RPBE-D3//r²SCAN+rVV10 gives HBr adsorbed on hydroxylated bixbyite In2O3(111), with 3.4 bridging OH per nm² (coverage 0.56 per nm², intact) (remark: not checked against measurements; at best metastable, as a reacted form is lower in r2SCAN+rVV10) an adsorption energy, defined as E(adsorbate/surface) − E(surface) − E(free adsorbate) of -0.34 eV.

DFT (r2SCAN) predicts that silicon interstitial migration in zinc-blende GaP [F-43m, No. 216] (path: the lowest for long-range travel, charge 0) (remark: a rival form or path lies close; not checked against measurements) has a pressure derivative of the migration barrier, dE_m/dP of -5.7 Å^3, a minimum ∂E_m/∂ε_biax over orientations, (001) plane, tensile strain positive of 19 meV/%, a rate of change of the diffusion barrier with equibiaxial tensile strain in the (001) plane, highest value over orientations of 71 meV/%, a lower limit over orientations of the slope of hopping barrier versus tensile strain, uniaxial loading along [110] of -5 meV/% and a max. dE_m/dε over orientations (uniaxial stress ∥ [110], tensile ε > 0) of 53 meV/%.

transition-state theory on RPBE//r²SCAN+rVV10 gives the ligand transfer F* + Al(CH3)3 → CH3* + AlF(CH3)2, which hands CH3 to a top Si atom (originally bonded to 3 N and 1 F) on (0001) face of beta-Si₃N₄ bearing 6.0 fluorine atoms and 6.0 NH per square nanometer (1.50 nm² supercell) (remark: r2SCAN+rVV10 missed its lab check on barriers; a higher saddle may lie on the way) a log10 r (r in s⁻¹ per free site) from the gas phase at 1 Torr, 150 °C of -26.6, a log10 r (r in s⁻¹ per free site) from the gas phase at 1 Torr, 250 °C of -21.8 and a log10 r (r in s⁻¹ per free site) from the gas phase at 1 Torr, 350 °C of -18.6.

RPBE ΔSCF on r²SCAN+rVV10 geometries gives a C atom (bonded to F, and to 3 Ru of the surface) of intact adsorbed CF on adsorbate-free Ru(0001) (adsorbed at an areal density of 0.99/nm²) (remark: not checked against measurements) a ΔE_B(C 1s) relative to C bound to 4 H in CH₄(g), with the adsorbate-free work function φ added to the Fermi-referenced E_B of -1.09 eV.

PBEsol ΔSCF on HSE06 geometries predicts that a Hf atom (bonded to 6 O at 2.01 to 2.81 Å; 2.0 Å from the defect's centre; 4.8 Å into the amorphous HfO2 from the interface) at an O vacancy (charge 0; 5.5 Å into the amorphous HfO2 from the interface) in a stack of amorphous SiO₂ capped with amorphous HfO₂ (remark: atoms' shifts narrowly missed their lab check; one small model of the interface; the frozen core made Hf's shifts 21% too large in test molecules) has a ΔBE(Hf 4f) vs. the interior mean of defect-free amorphous HfO₂ of -0.96 eV, an initial-state contribution to the Hf 4f core-level shift relative to the mean line position inside defect-free amorphous HfO₂ of -0.49 eV and a Hf 4f binding energy shift arising from final-state effects, relative to the average line inside the amorphous HfO₂ in the absence of the defect of -0.47 eV.

RPBE//r²SCAN+rVV10 predicts that the etch step (*O)SiF3 + PF3(g) → *OPF2 + SiF4(g) (PF3 breaking the last Si-O back bond; once the site has reacted with 2 HF) on amorphous SiO2 with 4.1 OH per nm² (at the Si that starts bonded to F at 1.56, F at 1.57, F at 1.57 and O at 1.60 Å, whose 1.60 Å bond breaks, 1.45 nm² cell) (remark: not checked against measurements; a better way to the gas may need less; one patch of a glass that a learned potential made; one site of one small amorphous model; the surface is metastable, as it has a lower form) has a desorption energy E_des of the volatile product of -0.42 eV.

scalar-relativistic ωB97M-V predicts that an isolated pair of neutral He and Au atoms (lowest electronic state found, relative to the separate atoms) (remark: not checked against measurements) has a potential energy of interaction with the atoms 2.4 Å apart of 0.149 eV, a potential energy of interaction with the atoms 2.6 Å apart of 0.078 eV and a potential energy of interaction with the atoms 2.8 Å apart of 0.038 eV.

r²SCAN ΔSCF on r²SCAN+rVV10 geometries predicts that a C atom (in C14H17Ru; bonded to 3 C and Ru; one of 2 alike) of the adsorbed product of the step Ru(EtCp)2 → C14H17Ru* + H* (Ru(EtCp)2 dissociates at a C-H bond of an ethyl's CH3) on Ir(111), with a quarter layer of O in fcc hollows (2×2) (coverage 0.98 per nm²) (remark: not checked against measurements; the product may have lower forms) has a core-level C 1s binding-energy shift (relative to C bonded to 3 C and Ru in gaseous Ru(EtCp)2, after adding the adsorbate-free surface's work function) of -0.26 eV, an initial-state part of the C 1s shift (relative to C bonded to 3 C and Ru in gaseous Ru(EtCp)2, after adding the adsorbate-free surface's work function) of 1.26 eV and a final-state (screening) part of the C 1s shift (relative to C bonded to 3 C and Ru in gaseous Ru(EtCp)2, after adding the adsorbate-free surface's work function) of -1.52 eV.